First-principles data

1. Fe5SiAs [P4/mmm, no. 123]: DFT-PBEsol density of states N(E) averaged over approximately EF ± 0.2 eV 1.106 states/eV per atom, spin polarization near the Fermi level -67.96 %, highest spin magnetic moment among all atomic sites 2.293 Bohr magnetons
2. HfRhPdSn [F-43m, no. 216]: SevenNet-0 (machine-learned potential) C11 128.8 GPa, C12 162.9 GPa, C44 30.52 GPa